DFT results

At the r2SCAN+SOC level, InGa2BSb3P (Cm) shows a volume of 25 Å³ per atom.